{"formula": "initially bare Si0.5Ge0.5(100), with buckled dimers (p(2×2)), after adsorbing 16.3 F per nm²", "case": "reaction F(g) → F(surface), in-plane supercell area: 1.23 nm2", "xc": "rev-vdW-DF2//r²SCAN+rVV10", "remark": "r2SCAN+rVV10 missed its lab check on metals; a rebuilt layer, which a real surface needn't reach; one random arrangement of the alloy", "mean reaction energy between zero coverage and this coverage [eV]": -5.28}
{"formula": "monolayer MoS2, after replacing 5.7 S per nm² by O", "case": "reaction S(surface) + H2O(g) → O(surface) + H2S(g), 1.40 nm² cell", "xc": "HSE06//r²SCAN+rVV10", "remark": "not checked against measurements", "mean reaction energy between zero coverage and this coverage [eV]": 1.52, "average reaction energy from 2.9 per nm² to this coverage [eV]": 1.59}
{"formula": "initially bare m-HfO2(-111) at an oxygen replacement density of 10.7 nm⁻², with 2 F taking the place of each O", "case": "reaction O(surface) + F2(g) → 2 F(surface) + 1/2 O2(g), in-plane supercell area: 1.31 nm2", "xc": "RPBE//r²SCAN+rVV10", "remark": "not checked against measurements; a rebuilt layer, which a real surface needn't reach", "mean reaction energy between zero coverage and this coverage [eV]": -4.24}
{"formula": "N-adsorbed Ir(111) (θ = 15.7 N/nm², initially adsorbate-free surface)", "case": "reaction NH3(g) → N(surface) + 3/2 H2(g), in-plane supercell area: 0.76 nm2", "xc": "RPBE//r²SCAN+rVV10", "remark": "r2SCAN+rVV10 missed its lab check; a rebuilt layer, which a real surface needn't reach", "mean reaction energy between zero coverage and this coverage [eV]": 1.96}
{"formula": "initially bare wurtzite ZnO(10-10) after substituting 2 Br for each of 1.5 O per nm²", "case": "reaction O(surface) + Br2(g) → 2 Br(surface) + 1/2 O2(g), in-plane supercell area: 1.34 nm2", "xc": "r²SCAN+rVV10", "remark": "not checked against measurements", "mean reaction energy between zero coverage and this coverage [eV]": -1.36}
{"formula": "F-adsorbed Cu(111) (θ = 18.2 F/nm², initially adsorbate-free surface)", "case": "reaction 1/2 F2(g) → F(surface), in-plane supercell area: 0.66 nm2", "xc": "RPBE//r²SCAN+rVV10", "remark": "r2SCAN+rVV10 missed its lab check; a rebuilt layer, which a real surface needn't reach", "mean reaction energy between zero coverage and this coverage [eV]": -2.23, "average reaction energy from 13.7 per nm² to this coverage [eV]": -2.08}
{"formula": "initially bare monoclinic ZrO2(-111), after replacing 6.8 O per nm² by 2 Cl each", "case": "reaction O(surface) + Cl2(g) → 2 Cl(surface) + 1/2 O2(g), 1.33 nm² cell", "xc": "r²SCAN+rVV10", "remark": "not checked against measurements; a rebuilt layer, which a real surface needn't reach", "mean reaction energy between zero coverage and this coverage [eV]": -0.31}
{"formula": "TiN(100) surface carrying 16.8 adsorbed bromine atoms per nm², with no adsorbates beforehand", "case": "reaction 1/2 Br2(g) → Br(surface), in-plane supercell area: 0.71 nm2", "xc": "r²SCAN+rVV10", "remark": "not checked against measurements; a rebuilt layer, which a real surface needn't reach; the slab may be too thin", "mean reaction energy between zero coverage and this coverage [eV]": -1.21, "average reaction energy from 11.2 per nm² to this coverage [eV]": -0.43}
{"formula": "F-adsorbed W(110) (θ = 7.1 F/nm², initially adsorbate-free surface)", "case": "reaction HF(g) → F(surface) + 1/2 H2(g), in-plane supercell area: 0.85 nm2", "xc": "rev-vdW-DF2//r²SCAN+rVV10", "remark": "r2SCAN+rVV10 missed its lab check", "mean reaction energy between zero coverage and this coverage [eV]": -1.25}
{"formula": "initially bare Si(111), with adatoms and rest atoms (2×2), after adsorbing 5.2 H per nm²", "case": "reaction 1/2 H2(g) → H(surface), 1.53 nm² cell", "xc": "RPBE//r²SCAN+rVV10", "remark": "r2SCAN+rVV10 missed its lab check on metals; a rebuilt layer, which a real surface needn't reach", "mean reaction energy between zero coverage and this coverage [eV]": -0.77, "average reaction energy from 3.9 per nm² to this coverage [eV]": -0.89}
{"formula": "rearranged form of bare β-Si3N4(0001), after replacing 2 N by 3 O at 1.3 places per nm²", "case": "reaction 2 N(surface) + 3/2 O2(g) → 3 O(surface) + N2(g), in-plane supercell area: 1.50 nm2", "xc": "rev-vdW-DF2//r²SCAN+rVV10", "remark": "not checked against measurements; a rebuilt layer, which a real surface needn't reach; its edge-sharing tetrahedra may be unusually reactive", "mean reaction energy between zero coverage and this coverage [eV]": -10.30}
{"formula": "Br-adsorbed Ru(0001) (θ = 11.9 Br/nm², initially adsorbate-free surface)", "case": "reaction Br(g) → Br(surface), in-plane supercell area: 0.76 nm2", "xc": "RPBE//r²SCAN+rVV10", "remark": "r2SCAN+rVV10 missed its lab check; a rebuilt layer, which a real surface needn't reach", "mean reaction energy between zero coverage and this coverage [eV]": -2.00}
{"formula": "hydroxylated α-Al2O3(0001), with 15.3 bridging OH per nm², after replacing 5.1 OH per nm² by Cl", "case": "reaction OH(surface) + 1/2 Cl2(g) → Cl(surface) + 1/2 O2(g) + 1/2 H2(g), 1.37 nm² cell", "xc": "rev-vdW-DF2//r²SCAN+rVV10", "remark": "not checked against measurements; a rebuilt layer, which a real surface needn't reach", "mean reaction energy between zero coverage and this coverage [eV]": 1.83}
{"formula": "AlN(0001) (initially 0.75 ML NH2 + 0.25 ML NH3 filling the Al top sites) with 3.0 F atoms per nm² in place of NH2", "case": "reaction NH2(surface) + HF(g) → F(surface) + NH3(g), in-plane supercell area: 1.00 nm2", "xc": "HSE06//r²SCAN+rVV10", "remark": "not checked against measurements; the polar slab has an unscreened field", "mean reaction energy between zero coverage and this coverage [eV]": -1.68, "average reaction energy from 1.0 per nm² to this coverage [eV]": -1.64}
{"formula": "S-adsorbed Ni(111) (θ = 6.4 S/nm², initially adsorbate-free surface)", "case": "reaction 1/2 S2(g) → S(surface), in-plane supercell area: 0.62 nm2", "xc": "r²SCAN+rVV10", "remark": "this method missed its lab check; its electronic state is in doubt", "mean reaction energy between zero coverage and this coverage [eV]": -2.76, "average reaction energy from 4.8 per nm² to this coverage [eV]": -2.35}
{"formula": "initially bare RuAl(110), after adsorbing 23.9 H per nm²", "case": "reaction H(g) → H(surface), 1.00 nm² cell", "xc": "RPBE//r²SCAN+rVV10", "remark": "r2SCAN+rVV10 missed its lab check; r2SCAN+rVV10's magnetism here may be an artefact", "mean reaction energy between zero coverage and this coverage [eV]": -2.57}
{"formula": "4H-SiC(0001), with one H on each top Si atom, after adsorbing 24.4 O per nm²", "case": "reaction O(g) → O(surface), in-plane supercell area: 0.98 nm2", "xc": "HSE06//r²SCAN+rVV10", "remark": "r2SCAN+rVV10 missed its lab check on metals; a rebuilt layer, which a real surface needn't reach; on the hexagonally stacked one of this polytype's two terraces", "mean reaction energy between zero coverage and this coverage [eV]": -6.27}
{"formula": "hydroxylated bixbyite In2O3(111) [3.4 bridging OH nm⁻², 1.1 OH nm⁻² → F]", "case": "reaction OH(surface) + HF(g) → F(surface) + H2O(g), in-plane supercell area: 1.78 nm2", "xc": "HSE06//r²SCAN+rVV10", "remark": "not checked against measurements", "mean reaction energy between zero coverage and this coverage [eV]": -0.43, "average reaction energy from 0.6 per nm² to this coverage [eV]": -0.43}
{"formula": "bare anatase TiO2(101) after fluorine-for-oxygen substitution (2.6 O nm⁻² replaced, F:O exchange ratio 2:1)", "case": "reaction O(surface) + F2(g) → 2 F(surface) + 1/2 O2(g), in-plane supercell area: 1.16 nm2", "xc": "rev-vdW-DF2//r²SCAN+rVV10", "remark": "not checked against measurements", "mean reaction energy between zero coverage and this coverage [eV]": -4.31}
{"formula": "initially bare Al(110), after adsorbing 26.7 F per nm²", "case": "reaction F(g) → F(surface), 0.90 nm² cell", "xc": "r²SCAN+rVV10", "remark": "this method missed its lab check; a rebuilt layer, which a real surface needn't reach", "mean reaction energy between zero coverage and this coverage [eV]": -5.83}
{"formula": "hydrogen-modified NiSi(010) (initially bare, 14.2 adsorbed H/nm², Pnma indexing with b as the smallest lattice constant)", "case": "reaction H(g) → H(surface), in-plane supercell area: 1.13 nm2", "xc": "rev-vdW-DF2//r²SCAN+rVV10", "remark": "not checked against measurements; a rebuilt layer, which a real surface needn't reach; the starting surface has a lower form", "mean reaction energy between zero coverage and this coverage [eV]": -2.70}
{"formula": "O-adsorbed Rh(100) (θ = 0.9 O/nm², initially adsorbate-free surface)", "case": "reaction H2O(g) → O(surface) + H2(g), in-plane supercell area: 1.15 nm2", "xc": "rev-vdW-DF2//r²SCAN+rVV10", "remark": "r2SCAN+rVV10 missed its lab check", "mean reaction energy between zero coverage and this coverage [eV]": 0.23}
{"formula": "InP(110) surface carrying 5.4 adsorbed hydrogen atoms per nm², with no adsorbates beforehand", "case": "reaction 1/2 H2(g) → H(surface), in-plane supercell area: 1.47 nm2", "xc": "HSE06//r²SCAN+rVV10", "remark": "r2SCAN+rVV10 missed its lab check on metals", "mean reaction energy between zero coverage and this coverage [eV]": -0.21, "average reaction energy from 4.1 per nm² to this coverage [eV]": -0.23}
{"formula": "H-adsorbed Mo(110) (θ = 7.2 H/nm², initially adsorbate-free surface)", "case": "reaction H(g) → H(surface), in-plane supercell area: 0.84 nm2", "xc": "rev-vdW-DF2//r²SCAN+rVV10", "remark": "r2SCAN+rVV10 missed its lab check", "mean reaction energy between zero coverage and this coverage [eV]": -3.16}
{"formula": "initially bare Pt(111), after adsorbing 1.2 I per nm²", "case": "reaction 1/2 I2(g) → I(surface), 0.80 nm² cell", "xc": "rev-vdW-DF2//r²SCAN+rVV10", "remark": "r2SCAN+rVV10 missed its lab check; r2SCAN+rVV10's magnetism here may be an artefact", "mean reaction energy between zero coverage and this coverage [eV]": -1.84}
{"formula": "initially bare Ge(100), with buckled dimers (p(2×2)), after adsorbing 7.8 Br per nm²", "case": "reaction HBr(g) → Br(surface) + 1/2 H2(g), 1.28 nm² cell", "xc": "rev-vdW-DF2//r²SCAN+rVV10", "remark": "r2SCAN+rVV10 missed its lab check on metals; a rebuilt layer, which a real surface needn't reach", "mean reaction energy between zero coverage and this coverage [eV]": -1.04}
{"formula": "Cl-adsorbed Ag(111) (θ = 10.4 Cl/nm², initially adsorbate-free surface)", "case": "reaction 1/2 Cl2(g) → Cl(surface), in-plane supercell area: 0.86 nm2", "xc": "rev-vdW-DF2//r²SCAN+rVV10", "remark": "r2SCAN+rVV10 missed its lab check; a rebuilt layer, which a real surface needn't reach", "mean reaction energy between zero coverage and this coverage [eV]": -1.30, "average reaction energy from 7.0 per nm² to this coverage [eV]": -0.91}
{"formula": "La2O3 (0001) facet (hexagonal phase, hydroxylated with OH, rearranged) after an areal HCl uptake of 1.7 nm⁻²", "case": "reaction HCl(g) → HCl(surface, split or whole), in-plane supercell area: 1.20 nm2", "xc": "rev-vdW-DF2//r²SCAN+rVV10", "remark": "not checked against measurements; a rebuilt layer, which a real surface needn't reach", "mean reaction energy between zero coverage and this coverage [eV]": -2.13, "average reaction energy from 0.8 per nm² to this coverage [eV]": -2.02}
{"formula": "(111)-oriented bixbyite Y2O3 with 1.5 oxygen atoms per nm² of its clean surface exchanged for chlorine at 2 Cl per O", "case": "reaction O(surface) + Cl2(g) → 2 Cl(surface) + 1/2 O2(g), in-plane supercell area: 1.94 nm2", "xc": "r²SCAN+rVV10", "remark": "not checked against measurements", "mean reaction energy between zero coverage and this coverage [eV]": -3.24}
{"formula": "hydroxylated rutile SnO2(110), with 4.7 terminal OH and 4.7 bridging OH per nm², after replacing 0.8 OH per nm² by F", "case": "reaction OH(surface) + 1/2 F2(g) → F(surface) + 1/2 O2(g) + 1/2 H2(g), in-plane supercell area: 1.29 nm2", "xc": "r²SCAN+rVV10", "remark": "not checked against measurements; sensitive to the slab's thickness", "mean reaction energy between zero coverage and this coverage [eV]": -0.56}
{"formula": "initially bare CoSi2(111), ending in a Si-Co-Si trilayer, after adsorbing 8.2 H per nm²", "case": "reaction H(g) → H(surface), in-plane supercell area: 1.10 nm2", "xc": "rev-vdW-DF2//r²SCAN+rVV10", "remark": "not checked against measurements", "mean reaction energy between zero coverage and this coverage [eV]": -2.81}
{"formula": "rearranged form of bare β-Ga2O3(010), after adsorbing 2.9 HCl per nm²", "case": "reaction HCl(g) → HCl(surface, split or whole), 1.37 nm² cell", "xc": "r²SCAN+rVV10", "remark": "not checked against measurements", "mean reaction energy between zero coverage and this coverage [eV]": -2.45, "average reaction energy from 0.7 per nm² to this coverage [eV]": -2.46}